Computed values

| Formula | System | Method | Remark | A_iso(¹²⁵Te) [MHz] | Anisotropic ¹²⁵Te hyperfine constant b (A∥ = a + 2b) [MHz] |
|---|---|---|---|---|---|
| Si | (Te_{Si} + Au_{Si}) complex, charge 0, spin 1/2, about Cs symmetry, nucleus: Te with 3 Si at 2.56 to 2.57 Å and 1 Au at 2.75 Å, part of the defect, 2.75 Å from the atom with the most spin | PBEsol on HSE06 geometries | the isotropic part lacks core polarization; in a test radical the isotropic part was over 25% off the all-electron value | 54.2 | 3.19 |